TaCoNiPt [F-43m] by PET-OMat-S (machine-learned potential) (remark: without LO-TO splitting) -> highest zone-center phonon 203 cm⁻¹
Sn2Mn3S3Se2 [R3m] by TASK -> density of states within about 0.2 eV of the Fermi level 0.197 states/eV per atom, spin polarisation near the Fermi level -5.94 %, largest spin moment on one atom 4.490 μB
WMo2Ni [R-3m] by PET-OMat-S (machine-learned potential) -> lowest optical phonon at the zone centre (negative if imaginary) -27.89 cm⁻¹
CuAl3 [Pm-3m] by LDA -> computed band gap 0.0 eV
BeZnSi2P4 [Aem2] by LAK (remark: doubtful: it includes the strain energy of another functional's geometry) -> energy relative to the I-4 order 44.15 meV/atom
Zn3STe2 [C222] by PBEsol -> electron effective mass 0.07 electron masses
AsNi2GaO6 [R3], lattice fixed to that of SbNi2GaO6 by evGW0@r2SCAN -> computed band gap 2.3 eV
BaSrSc4O8 [P-31m] by HSE06 -> computed band gap 5.6 eV